r²SCAN+SOC gives tin-site beryllium (Be_Sn) in D019 Ni3Sn (1 out of 6) a density of states within about 0.4 eV of the Fermi level of 0.955 states/eV per atom.
BEEF-vdW predicts that silicon-site lead (Pb_Si) (9-fold site) in tetragonal Ta5Si3 (8.33% Pb-doped) has a density of states within about 0.4 eV of the Fermi level of 0.385 states/eV per atom.
r²SCAN+rVV10 predicts that sulfur-site bismuth (Bi_S) (site 7 of 7) in W3SnS7Se (P3m1) (1 out of 21) has a density of states within about 0.4 eV of the Fermi level of 0.188 states/eV per atom.
HSE06 predicts that a neutral Sn interstitial in PdAg5Sn2 (P3m1) (32-atom cell) (remark: doubtful: the cell, or its vacuum, may be too small for this result) has a density of states within about 0.4 eV of the Fermi level of 0.276 states/eV per atom.
PBEsol predicts that Ti2MoSi2 (P4/mbm) has a density of states within about 0.4 eV of the Fermi level of 0.509 states/eV per atom.
rMS-RPBEl predicts that a neutral O interstitial in Zr5CSb3 (P63/mcm) (36-atom cell) has a density of states within about 0.4 eV of the Fermi level of 0.495 states/eV per atom.
r²SCAN-L predicts that aluminum-site arsenic (As_Al) in purple plague (AuAl2) (1 out of 16) has a density of states within about 0.4 eV of the Fermi level of 0.284 states/eV per atom.
HSE06 gives HfCo6Si6 (P6/mmm) a density of states within about 0.4 eV of the Fermi level of 0.319 states/eV per atom.
LDA predicts that orthorhombic CaMoO3 has a density of states within about 0.4 eV of the Fermi level of 0.510 states/eV per atom.
LDA predicts that boron-site carbon (C_B) in MoB3 (R-3m) (1 out of 24) has a density of states within about 0.4 eV of the Fermi level of 0.169 states/eV per atom.
PBEsol gives Sn2Si5GeC2 (Cm) a density of states within about 0.4 eV of the Fermi level of 0.264 states/eV per atom.
SOGGA11 gives copper-site gold (Au_Cu) in ZrRhCuSi2 (I-4m2) (1 out of 5) a density of states within about 0.4 eV of the Fermi level of 0.516 states/eV per atom.